r2SCAN predicts that cubic magnesium osmium nitride (Mg4OsN4) [P-43m] (remark: doubtful) has a net magnetization of 0.22 μB per atom.

PBE gives SrRuO3 [Imma] a net magnetization of 0.39 μB per atom. In the lab, SrRuO3 (orthorhombic perovskite, Pnma) shows a saturation moment per atom of 0.28 μB.

r2SCAN gives 6H-Ba3FeIr2O9 a net magnetization of 0.00 μB per atom.

r2SCAN gives tetragonal CoF2Li2O [P4/nmm] a net magnetization of 0.00 μB per atom.

PBE+U predicts that maricite-type AgMgO4V has a net magnetization of 0.00 μB per atom.

PBE+D3(BJ) gives trigonal tin vanadium sulfide (SnVS4) [P-3m1] a net magnetization of 0.11 μB per atom.

PBE gives tetragonal Fe2Co3Ni3 intermetallic [P-4m2] a net magnetization of 1.48 μB per atom.

PBE predicts that cubic hafnium chromium nitride (HfCr3N4) [Pm-3m] (remark: not the ground state) has a net magnetization of 1.03 μB per atom.

PBEsol gives cubic manganese ditelluride [Pa-3] a net magnetization of 1.07 μB per atom.

optB88-vdW predicts that TaVN2 [P4/mmm] has a net magnetization of 0.27 μB per atom.

PBEsol predicts that orthorhombic Fe3CoPdNi intermetallic [Amm2] (under uniaxial strain of +0.75% in the [001] direction) has a net magnetization of 1.73 μB per atom.

PBE+U gives rhombohedral cesium nickel titanium fluoride (Cs2Ni3TiF12) [R-3m] a net magnetization of 0.11 μB per atom.

PBEsol gives trigonal ClNi2P [P3m1] (constrained to the Mn2PCl lattice) a net magnetization of 0.19 μB per atom.

LDA (VWN) predicts that trigonal cobaltous chloride [P-3m1] (constrained to the CoBr2 lattice) has a net magnetization of 1.00 μB per atom.

r2SCAN predicts that KLaMn2O6 [P4/mmm] (spins ferromagnetic) has a net magnetization of 0.60 μB per atom.

PBE gives tetragonal Y2NiIn8 intermetallic [P4/mmm] a net magnetization of 0.00 μB per atom.